Relaxed structures from a DFT study of these cases:
- N on Si's site with added H near the interface of Si3N4 on Si(001)
- N on Si's site near the interface of Si3N4 on Si(001)

They can include metastable forms and reference structures, such as a clean host or a free molecule. Learned potentials proposed many of the starting structures, and made any amorphous part.

A periodic cell (H19N73Si162, charge -1, net moment 1 μB), relaxed in r2SCAN:
254
Lattice="11.5491 0 0 0 11.5491 0 0.5542 0.4135 28.1478" pbc="T T T"
N 6.843 3.532 0.024
Si 6.569 8.953 0.039
N 11.384 5.053 0.112
N 6.555 10.639 0.126
H 0.067 6.022 0.296
N 4.025 3.966 0.45
N 4.152 0.241 0.563
Si 9.718 0.45 0.805
Si 9.748 8.462 0.934
Si 9.911 4.552 0.993
Si 2.472 3.48 1.145
Si 5.624 3.796 1.21
Si 2.545 11.526 1.228
Si 2.829 7.701 1.336
Si 5.636 11.409 1.408
Si 5.228 7.816 1.546
Si 9.978 2.344 2.228
Si 2.132 5.646 2.37
Si 9.778 6.374 2.393
Si 5.893 5.786 2.523
Si 9.657 10.168 2.483
Si 5.993 1.9 2.571
Si 2.178 9.619 2.57
Si 2.278 1.799 2.697
Si 5.725 9.658 2.928
Si 8.046 2.102 3.723
Si 0.19 6.002 3.729
Si 0.215 2.094 3.799
Si 7.887 5.995 3.791
Si 0.119 9.823 3.783
Si 3.982 5.719 3.911
Si 7.844 9.781 3.95
Si 4.155 1.875 4.06
Si 3.853 9.672 4.227
Si 0.207 4.037 5.134
Si 7.958 4.001 5.124
Si 0.19 0.16 5.211
Si 7.917 0.198 5.23
Si 0.189 7.862 5.175
Si 4.074 3.861 5.318
Si 3.973 7.638 5.347
Si 7.87 7.822 5.266
Si 4.023 11.604 5.497
Si 9.852 3.952 6.537
Si 2.094 3.936 6.588
Si 6.059 3.922 6.571
Si 5.959 7.74 6.642
Si 9.829 7.77 6.587
Si 9.832 11.642 6.618
Si 2.041 0.114 6.71
Si 2.048 7.755 6.651
Si 6.034 11.634 6.687
Si 6.002 2.029 7.994
Si 9.836 2.045 7.96
Si 2.076 2.053 8.021
Si 2.099 5.823 7.993
Si 6.032 5.8 7.982
Si 9.851 5.83 7.955
Si 2.103 9.677 8.007
Si 6.005 9.666 8.007
Si 9.835 9.681 7.982
Si 4.05 2.016 9.335
Si 4.076 5.782 9.298
Si 4.057 9.653 9.344
Si 7.917 2.009 9.35
Si 11.726 2.024 9.388
Si 0.197 5.788 9.364
Si 7.951 5.795 9.358
Si 0.201 9.636 9.383
Si 7.92 9.64 9.382
Si 4.034 3.91 10.743
Si 0.231 7.679 10.748
Si 4.122 7.671 10.672
Si 7.949 7.692 10.746
Si 0.22 11.599 10.682
Si 4.059 11.603 10.659
Si 7.921 11.616 10.687
Si 7.894 3.893 10.773
Si 11.753 3.918 10.795
Si 2.22 7.562 12.036
Si 2.152 11.561 12.036
Si 5.975 11.617 12.023
Si 9.859 11.568 12.034
Si 9.824 3.846 12.134
Si 5.934 3.953 12.14
Si 6.013 7.666 12.104
Si 9.863 7.677 12.133
Si 2.144 3.861 12.174
Si 2.306 9.538 13.227
Si 6.083 9.659 13.33
Si 5.902 1.981 13.41
Si 9.941 9.662 13.413
Si 2.155 1.883 13.487
Si 9.934 1.878 13.453
Si 9.737 5.747 13.521
Si 2.193 5.746 13.625
Si 5.854 5.827 13.645
Si 7.908 1.927 14.595
Si 0.423 9.336 14.579
Si 4.189 9.595 14.655
Si 7.995 9.66 14.72
Si 11.683 5.577 14.811
Si 0.298 1.74 14.92
Si 4.033 1.997 14.907
Si 7.819 5.782 14.965
Si 3.998 5.926 15.259
N 0.964 10.393 15.805
Si 11.564 7.517 15.977
Si 7.941 11.64 15.994
Si 7.867 3.674 16.12
Si 11.706 3.671 16.131
Si 4.165 11.514 16.053
Si 7.788 7.834 16.192
Si 3.99 3.76 16.573
Si 3.843 8.145 16.624
Si 11.802 11.606 16.777
Si 2.375 10.209 16.87
H 9.935 9.67 17.126
Si 9.786 3.13 17.364
Si 9.775 8.191 17.367
Si 6.105 11.634 17.434
Si 9.645 0.641 17.504
Si 5.992 8.539 17.57
Si 6.14 3.2 17.668
Si 1.819 3.53 17.768
H 0.748 7.989 18.107
N 1.356 11.005 18.095
N 3.352 7.389 18.194
H 2.199 1.266 18.282
N 6.229 10.126 18.295
N 6.26 1.531 18.476
N 1.676 2.038 18.678
N 9.779 4.082 18.898
N 1.264 4.764 18.909
N 5.978 7.382 18.878
N 6.627 4.321 18.967
Si 1.91 7.793 18.977
H 7 10.115 18.975
H 6.841 6.993 19.227
Si 4.462 6.823 19.382
N 4.043 5.14 19.451
Si 9.916 11.18 19.612
Si 8.201 4.102 19.686
Si 9.819 8.738 19.718
Si 1.21 10.428 19.719
Si 11.311 4.426 19.758
N 11.119 9.896 19.822
N 2.293 9.18 20.008
Si 0.769 1.562 20.111
Si 6.409 1.715 20.226
Si 5.349 4.324 20.211
Si 2.416 5.213 20.162
N 8.689 10.101 20.197
N 10.667 0.986 20.294
H 10.016 1.764 20.344
N 1.783 6.804 20.389
N 7.823 2.645 20.637
N 5.098 2.74 20.716
N 0.436 3.111 20.668
H 3.957 10.388 20.907
N 1.564 11.724 20.853
N 9.165 7.785 21.027
N 8.352 5.086 21.113
N 4.214 7.283 21.138
H 6.036 8.709 21.108
N 10.947 5.244 21.286
Si 2.675 8.044 21.257
N 6.006 0.627 21.544
N 5.703 5.138 21.706
H 6.497 5.767 21.699
Si 9.538 6.211 21.709
Si 8.264 9.237 21.65
N 2.907 4.663 21.77
N 6.546 9.265 21.794
N 3.963 10.557 21.917
Si 8.268 3.627 22.012
Si 11.211 3.642 22.055
Si 4.887 1.865 22.176
Si 4.223 5.854 22.187
Si 2.631 11.654 22.231
Si 5.673 10.655 22.32
N 3.161 1.749 22.355
N 9.775 2.881 22.406
H 11.44 8.875 22.419
Si 2.468 3.292 22.767
H 10.995 11.659 22.799
N 2.312 8.308 22.86
N 11.229 8.04 22.955
N 0.799 3.164 23.205
N 8.913 9.577 23.263
N 9.267 6.449 23.452
N 7.952 3.844 23.732
Si 1.095 7.555 23.75
N 5.428 2.089 23.835
Si 9.785 8.121 23.828
N 2.092 10.995 23.791
N 10.868 11.573 23.808
N 8.218 1.003 23.877
Si 9.101 2.476 23.918
N 4.176 6.091 23.91
N 1.349 5.927 24.047
N 6.047 10.893 24.024
H 4.377 7.98 24.201
Si 2.645 9.378 24.169
Si 9.208 11.126 24.186
N 3.081 3.658 24.316
Si 6.582 0.946 24.465
Si 8.361 5.357 24.498
H 0.561 5.454 24.48
N 4.259 8.912 24.594
Si 2.794 5.322 24.733
Si 11.987 2.839 24.822
Si 0.779 11.628 24.765
N 7.019 6.343 24.894
Si 4.429 2.876 25.046
Si 5.452 5.726 25.003
N 10.284 2.574 25.073
N 1.397 8.542 25.161
Si 5.517 9.817 25.264
N 1.274 1.572 25.531
N 10.109 8.44 25.535
N 5.203 4.218 25.77
N 11.94 4.183 25.882
N 8.804 10.872 25.864
N 9.093 4.918 26.029
N 11.893 10.768 26.127
N 6.573 1.055 26.212
Si 11.687 9.083 26.189
N 3.909 1.797 26.302
Si 10.311 3.782 26.251
N 6.979 8.869 26.284
Si 8.825 9.254 26.345
N 2.788 5.409 26.484
Si 6.754 7.111 26.453
N 4.724 10.624 26.508
N 5.163 6.591 26.571
Si 2.291 1.767 26.936
Si 7.994 0.41 27.045
Si 5.017 0.684 26.986
H 3.988 10.101 26.963
Si 4.42 5.123 27.065
Si 1.403 4.632 27.158
H 10.293 3.282 27.626
Si 8.561 5.096 27.695
N 7.765 6.596 27.702
Si 12.002 11.091 27.809
N 9.033 1.339 27.921
N 2.04 3.229 27.931
N 11.628 9.252 27.974
N 2.034 11.917 27.982
H 7.75 2.982 28.121
H 8.37 7.32 28.081
H 2.992 8.274 28.053
N 8.856 9.006 28.052

A periodic cell (H19N73Si162), relaxed in r2SCAN:
254
Lattice="11.5491 0 0 0 11.5491 0 0.5542 0.4135 28.1478" pbc="T T T"
N 6.853 3.527 0.024
Si 6.569 8.944 0.036
N 11.397 5.03 0.09
N 6.559 10.631 0.12
H 0.085 6 0.264
N 4.032 3.949 0.453
N 4.156 0.226 0.559
Si 9.718 0.448 0.798
Si 9.738 8.459 0.945
Si 9.923 4.545 0.981
Si 2.475 3.466 1.139
Si 5.633 3.795 1.211
Si 2.547 11.52 1.225
Si 2.822 7.711 1.338
Si 5.641 11.407 1.404
Si 5.222 7.822 1.548
Si 9.971 2.351 2.225
Si 2.126 5.652 2.362
Si 9.775 6.374 2.382
Si 5.889 5.793 2.522
Si 9.644 10.18 2.481
Si 5.99 1.907 2.576
Si 2.169 9.63 2.575
Si 2.27 1.801 2.699
Si 5.72 9.668 2.929
Si 8.037 2.134 3.732
Si 0.182 6.024 3.724
Si 0.206 2.118 3.798
Si 7.882 6.021 3.788
Si 0.105 9.853 3.781
Si 3.97 5.748 3.904
Si 7.834 9.816 3.956
Si 4.147 1.909 4.06
Si 3.846 9.71 4.226
Si 7.94 4.041 5.138
Si 0.186 4.066 5.137
Si 0.171 0.192 5.212
Si 7.902 0.235 5.237
Si 0.169 7.893 5.167
Si 4.054 3.9 5.319
Si 3.953 7.675 5.337
Si 7.856 7.856 5.262
Si 4.009 0.096 5.501
Si 9.815 0.136 6.625
Si 2.072 3.987 6.59
Si 6.03 3.995 6.582
Si 9.834 3.993 6.554
Si 2.026 7.807 6.639
Si 5.934 7.802 6.628
Si 9.81 7.813 6.586
Si 6.018 0.15 6.696
Si 2.022 0.164 6.708
Si 2.054 2.106 8.02
Si 5.982 2.106 8.001
Si 9.813 2.083 7.979
Si 2.064 5.886 7.988
Si 5.984 5.889 7.992
Si 9.825 5.885 7.964
Si 2.074 9.729 8
Si 5.972 9.725 7.999
Si 9.81 9.725 7.985
Si 4.027 2.096 9.335
Si 4.021 5.891 9.315
Si 4.022 9.729 9.339
Si 7.886 2.082 9.373
Si 11.712 2.082 9.399
Si 7.91 5.882 9.353
Si 11.722 5.87 9.374
Si 7.882 9.698 9.371
Si 11.728 9.696 9.384
Si 4.006 4.006 10.726
Si 4.044 7.784 10.713
Si 4.024 11.678 10.652
Si 7.844 11.665 10.681
Si 11.745 11.654 10.692
Si 7.875 3.998 10.774
Si 11.733 3.996 10.789
Si 7.915 7.771 10.758
Si 11.753 7.763 10.773
Si 2.139 11.658 12.048
Si 9.79 11.692 11.982
Si 5.902 3.976 12.117
Si 9.811 4.037 12.134
Si 2.155 7.73 12.134
Si 5.96 7.691 12.095
Si 9.834 7.821 12.15
Si 5.905 11.607 12.055
Si 2.127 3.98 12.16
Si 9.795 2.037 13.347
Si 5.824 1.998 13.389
Si 5.979 9.622 13.389
Si 2.17 9.716 13.384
Si 9.822 9.842 13.396
Si 2.102 2.006 13.454
Si 2.191 5.849 13.638
Si 5.88 5.83 13.614
Si 9.804 5.933 13.581
Si 7.819 1.996 14.566
Si 11.688 2.165 14.727
Si 7.913 9.701 14.728
Si 11.772 9.883 14.693
Si 4.092 9.508 14.802
Si 3.964 1.928 14.89
Si 7.835 5.837 14.934
Si 11.774 6.035 14.928
Si 4.044 5.73 15.226
N 0.642 10.962 16.045
Si 7.825 11.7 15.951
Si 7.801 3.746 16.082
Si 11.613 4.011 16.055
Si 0.435 8.087 16.089
Si 4.063 11.434 16.074
Si 7.965 7.836 16.183
Si 3.94 3.599 16.607
Si 4.155 7.767 16.572
Si 11.639 0.914 16.735
Si 2.045 10.291 16.747
H 9.735 9.815 17.196
Si 9.721 3.266 17.303
Si 9.947 8.325 17.303
Si 6.027 11.589 17.435
Si 9.465 0.798 17.474
Si 1.636 3.338 17.64
Si 6.184 8.406 17.597
Si 6.139 3.147 17.66
N 0.912 1.751 18.172
N 3.434 7.551 18.221
N 6.216 10.054 18.244
H 0.704 7.716 18.292
N 2.051 10.702 18.378
N 6.249 1.477 18.473
H 2.961 11.079 18.624
N 9.798 4.11 18.873
N 6.663 4.27 18.937
N 1.349 4.553 18.887
N 6.071 7.35 18.98
H 6.946 10.087 18.969
Si 1.935 7.7 19.067
N 4.119 5.131 19.393
Si 4.515 6.831 19.433
H 6.902 6.976 19.418
Si 9.867 11.158 19.491
Si 9.871 8.7 19.642
N 11.153 9.926 19.572
Si 8.233 4.08 19.675
Si 11.349 4.335 19.733
Si 1.251 10.298 19.837
Si 0.573 1.421 19.967
Si 2.514 5.043 20.108
N 8.724 10.02 20.113
Si 6.426 1.681 20.221
Si 5.399 4.282 20.18
N 2.139 8.973 20.27
N 10.529 0.867 20.379
N 1.871 6.594 20.385
H 9.883 1.636 20.541
N 7.837 2.626 20.624
N 0.442 2.969 20.599
N 5.105 2.701 20.69
N 1.533 11.703 20.817
N 9.27 7.749 20.985
H 6.11 8.723 21.017
H 3.921 10.158 20.955
N 8.399 5.063 21.096
N 4.252 7.203 21.183
N 11.008 5.147 21.261
Si 2.659 7.815 21.373
N 6.024 0.589 21.527
Si 8.322 9.199 21.606
N 2.993 4.53 21.734
N 5.772 5.07 21.681
H 6.54 5.73 21.673
Si 9.614 6.163 21.686
N 6.598 9.243 21.745
N 3.977 10.498 21.915
Si 11.253 3.536 22.013
Si 8.292 3.607 22.003
Si 4.908 1.822 22.163
Si 4.284 5.742 22.192
Si 2.633 11.596 22.209
N 3.191 1.67 22.348
Si 5.695 10.611 22.301
N 9.793 2.839 22.387
H 11.535 8.866 22.523
Si 2.502 3.203 22.765
H 11.001 11.63 22.786
N 11.279 7.999 22.984
N 2.368 8.148 22.961
N 0.829 3.085 23.177
N 8.952 9.541 23.226
N 9.307 6.415 23.426
N 7.981 3.815 23.717
N 5.451 2.054 23.818
Si 1.107 7.473 23.834
Si 9.812 8.089 23.822
N 2.08 10.908 23.762
N 10.88 11.539 23.796
N 8.231 0.966 23.855
Si 9.116 2.436 23.901
N 4.216 6.001 23.9
N 1.364 5.838 24.05
N 6.063 10.847 24.007
H 4.419 7.942 24.197
Si 2.665 9.303 24.197
Si 9.222 11.092 24.17
N 3.099 3.59 24.311
Si 6.598 0.904 24.449
H 0.596 5.342 24.496
Si 8.394 5.329 24.484
N 4.285 8.859 24.618
Si 2.824 5.253 24.726
Si 12.003 2.785 24.805
Si 0.789 11.576 24.754
N 7.047 6.311 24.881
Si 4.456 2.826 25.043
Si 5.49 5.669 25.004
N 10.299 2.534 25.056
N 1.409 8.486 25.218
Si 5.54 9.782 25.264
N 1.296 1.521 25.511
N 10.11 8.412 25.534
N 5.228 4.166 25.772
N 8.81 10.844 25.848
N 11.959 4.127 25.87
N 9.116 4.886 26.017
N 11.897 10.736 26.125
N 6.581 1.021 26.193
Si 10.326 3.739 26.24
Si 11.686 9.054 26.212
N 3.922 1.756 26.293
N 6.985 8.845 26.276
Si 8.828 9.231 26.342
Si 6.773 7.084 26.44
N 2.81 5.363 26.47
N 4.738 10.592 26.502
N 5.189 6.543 26.558
Si 2.304 1.734 26.924
Si 5.03 0.649 26.982
H 4.007 10.063 26.96
Si 8.003 11.94 27.032
Si 1.417 4.596 27.145
Si 4.439 5.083 27.059
H 10.308 3.257 27.62
Si 8.579 5.078 27.683
N 7.789 6.58 27.688
Si 12.004 11.078 27.807
N 9.041 1.326 27.902
N 2.054 3.198 27.923
N 11.621 9.243 27.99
N 2.04 11.896 27.978
H 7.749 2.973 28.119
H 8.387 7.307 28.071
H 2.991 8.295 28.054
N 8.855 8.998 28.051

A periodic cell (H19N73Si162, charge -2), relaxed in r2SCAN:
254
Lattice="11.5491 0 0 0 11.5491 0 0.5542 0.4135 28.1478" pbc="T T T"
N 6.853 3.513 0.021
Si 6.563 8.929 0.004
N 11.395 5.018 0.088
N 6.554 10.616 0.098
H 0.087 5.987 0.261
N 4.033 3.949 0.434
N 4.158 0.209 0.536
Si 9.716 0.435 0.779
Si 9.738 8.447 0.921
Si 9.916 4.539 0.973
Si 2.481 3.459 1.125
Si 5.63 3.79 1.201
Si 2.554 11.51 1.211
Si 2.839 7.703 1.346
Si 5.646 11.397 1.383
Si 5.238 7.816 1.546
Si 9.975 2.34 2.216
Si 2.145 5.644 2.368
Si 9.784 6.366 2.378
Si 5.9 5.786 2.521
Si 9.658 10.168 2.467
Si 5.994 1.898 2.567
Si 2.189 9.628 2.579
Si 2.288 1.794 2.69
Si 5.738 9.667 2.921
Si 8.044 2.127 3.732
Si 0.199 6.022 3.721
Si 0.222 2.114 3.788
Si 7.895 6.013 3.794
Si 0.123 9.85 3.777
Si 3.993 5.738 3.919
Si 7.852 9.813 3.955
Si 4.162 1.901 4.066
Si 3.872 9.707 4.232
Si 7.962 4.033 5.148
Si 0.217 4.063 5.13
Si 0.194 0.192 5.211
Si 7.923 0.231 5.246
Si 0.196 7.892 5.166
Si 4.088 3.89 5.341
Si 3.984 7.672 5.35
Si 7.88 7.852 5.267
Si 4.036 0.092 5.514
Si 9.872 3.998 6.549
Si 9.843 0.142 6.632
Si 2.096 3.982 6.601
Si 6.066 3.978 6.621
Si 2.052 7.805 6.647
Si 5.968 7.794 6.649
Si 9.842 7.817 6.588
Si 6.045 0.144 6.721
Si 2.044 0.161 6.718
Si 2.078 2.103 8.038
Si 9.858 2.099 7.979
Si 2.098 5.886 7.999
Si 6.033 5.884 8.025
Si 9.873 5.888 7.966
Si 2.104 9.726 8.014
Si 6.013 9.716 8.027
Si 9.851 9.728 7.993
Si 6.025 2.086 8.056
Si 4.053 5.893 9.332
Si 0.189 2.083 9.427
Si 4.04 2.091 9.369
Si 7.967 2.084 9.406
Si 0.212 5.876 9.394
Si 7.982 5.888 9.376
Si 0.212 9.696 9.407
Si 4.053 9.722 9.357
Si 7.937 9.696 9.393
Si 4.077 7.782 10.739
Si 0.239 11.651 10.724
Si 4.047 11.665 10.679
Si 7.973 11.659 10.711
Si 0.216 4.004 10.816
Si 4.022 4.015 10.754
Si 7.927 4.01 10.807
Si 0.248 7.765 10.806
Si 7.995 7.775 10.791
Si 5.997 11.691 11.983
Si 5.932 4.054 12.125
Si 6.022 7.726 12.085
Si 2.158 11.621 12.101
Si 9.899 11.583 12.107
Si 2.143 4.003 12.207
Si 9.859 4.011 12.186
Si 2.189 7.736 12.179
Si 9.911 7.811 12.228
Si 6.129 9.731 13.252
Si 9.88 1.986 13.383
Si 5.898 2.064 13.351
Si 2.17 1.998 13.459
Si 2.263 9.691 13.474
Si 5.833 5.906 13.647
Si 9.805 5.909 13.642
Si 10.071 9.739 13.633
Si 2.175 5.877 13.709
Si 7.876 2.01 14.558
Si 4.305 9.589 14.642
Si 7.982 9.704 14.695
Si 11.783 1.959 14.767
Si 4.059 2.044 14.863
Si 7.794 5.864 14.947
Si 11.739 5.929 15.037
Si 0.527 9.581 15.121
Si 3.992 5.974 15.316
Si 4.306 11.548 15.944
Si 7.934 11.701 15.918
Si 11.63 3.845 16.034
Si 7.822 3.76 16.078
Si 7.725 7.883 16.17
N 1.013 10.747 16.35
Si 3.948 3.695 16.599
Si 11.805 7.706 16.621
Si 3.792 8.221 16.691
Si 11.817 0.704 16.811
H 9.739 9.805 16.983
Si 2.62 10.389 16.992
Si 9.736 3.209 17.291
Si 9.671 8.347 17.349
Si 9.584 0.757 17.407
Si 6.157 11.657 17.396
Si 6.137 3.201 17.641
Si 1.652 3.263 17.634
Si 5.951 8.561 17.592
N 0.974 1.67 18.221
N 3.223 7.458 18.237
N 6.278 10.154 18.265
N 6.284 1.542 18.446
N 2.513 10.87 18.628
H 2.804 0.282 18.733
N 1.321 4.484 18.849
N 9.791 4.082 18.861
N 6.662 4.315 18.933
N 5.89 7.413 18.904
Si 1.603 7.581 18.904
H 7.084 10.122 18.904
H 6.745 6.999 19.25
N 4.082 5.093 19.365
Si 4.358 6.823 19.363
N 11.214 10.057 19.363
Si 9.877 11.157 19.446
H 11.245 7.584 19.553
Si 10.074 8.62 19.642
Si 8.226 4.09 19.665
Si 11.332 4.325 19.724
Si 1.315 10.368 19.758
Si 0.528 1.413 20.004
Si 2.478 4.997 20.064
Si 6.424 1.701 20.194
Si 5.388 4.314 20.164
N 1.849 8.863 20.152
N 8.83 10.026 20.153
N 10.476 0.897 20.348
N 1.754 6.505 20.299
H 9.816 1.652 20.504
N 7.832 2.631 20.614
N 0.434 2.972 20.612
N 5.112 2.727 20.683
H 3.916 10.274 20.843
H 6.117 8.754 20.93
N 1.456 11.705 20.881
N 9.226 7.747 21
N 8.377 5.058 21.095
N 4.116 7.192 21.119
Si 2.504 7.78 21.235
N 10.97 5.135 21.258
N 6.005 0.6 21.498
H 6.483 5.799 21.645
Si 8.329 9.192 21.553
N 2.957 4.528 21.716
N 5.727 5.126 21.662
Si 9.582 6.176 21.671
N 6.587 9.256 21.685
N 3.943 10.505 21.84
Si 11.23 3.543 22.01
Si 8.281 3.604 21.991
Si 4.896 1.831 22.135
Si 4.216 5.775 22.147
Si 5.67 10.607 22.233
Si 2.613 11.604 22.185
N 3.181 1.677 22.331
N 9.777 2.835 22.392
H 11.487 8.802 22.423
Si 2.479 3.205 22.744
H 10.999 11.605 22.769
N 2.304 8.155 22.861
N 11.238 7.979 22.959
N 0.808 3.084 23.178
N 8.912 9.525 23.231
N 9.287 6.394 23.43
N 7.957 3.799 23.713
N 2.087 10.912 23.746
N 8.218 0.948 23.843
N 5.438 2.051 23.8
Si 1.079 7.468 23.778
Si 9.776 8.076 23.795
N 10.872 11.524 23.78
Si 9.097 2.423 23.892
N 4.179 6.009 23.875
N 1.339 5.837 24.038
N 6.028 10.843 23.959
H 4.395 7.928 24.14
Si 2.639 9.288 24.108
Si 9.209 11.068 24.142
N 3.08 3.587 24.298
Si 6.58 0.89 24.413
H 0.561 5.345 24.466
Si 8.373 5.315 24.467
N 4.257 8.85 24.551
Si 2.799 5.25 24.705
Si 0.786 11.563 24.729
Si 11.983 2.773 24.797
N 7.024 6.297 24.866
Si 4.441 2.823 25.018
Si 5.458 5.671 24.969
N 10.278 2.517 25.055
N 1.399 8.477 25.164
Si 5.503 9.778 25.206
N 1.282 1.51 25.504
N 10.107 8.396 25.516
N 5.209 4.167 25.75
N 8.811 10.833 25.835
N 11.94 4.11 25.87
N 9.097 4.875 26.008
N 11.904 10.72 26.104
N 6.572 0.998 26.166
Si 10.306 3.727 26.23
Si 11.684 9.037 26.172
N 3.916 1.748 26.277
N 6.979 8.832 26.26
Si 8.827 9.216 26.319
Si 6.754 7.073 26.417
N 2.792 5.355 26.457
N 5.165 6.547 26.536
N 4.723 10.573 26.47
Si 2.298 1.723 26.909
H 3.971 10.055 26.904
Si 5.023 0.631 26.954
Si 4.426 5.082 27.035
Si 7.998 11.923 27.006
Si 1.407 4.583 27.134
H 10.281 3.255 27.615
Si 8.569 5.072 27.67
N 7.763 6.566 27.675
Si 12.004 11.059 27.783
N 9.027 1.309 27.894
N 2.053 3.188 27.915
N 8.851 8.981 28.033
N 11.62 9.226 27.964
N 2.038 11.884 27.969
H 7.751 2.96 28.119
H 8.364 7.296 28.051
H 3.001 8.286 28.065
